r²SCAN on HSE06 geometries gives B on Ga's site in wurtzite GaN in P63mc (charge +1, spin 1/2, about C3v symmetry, nucleus: Ga with 4 N at 1.93 to 2.05 Å, 5.2 Å from the atom with the most spin, mean of 3 alike) a ⁶⁹Ga nuclear quadrupole coupling eQV_zz/h of 24.0 MHz and a net spin within the atom's Voronoi cell of 0.001 electrons.